Calculated properties

GGA-PBEsol predicts that CoPdCu2N (cobalt palladium copper nitride) (P4/mmm) ((001)-plane biaxial strain: -4.5%) has a volume of 10.4 Å3/atom.
optB86b-vdW gives the Nb-Pd-Cu compound NbPdCu4 (F-43m) a volume of 13.1 Å3/atom.
r²SCAN+rVV10 gives Ge2MnSe4 (R-3m) (1 GPa) a volume of 21.4 Å3/atom.
r²SCAN+D4 predicts that CuK4RbO2Te (P4/mmm) has a volume of 29.3 Å3/atom.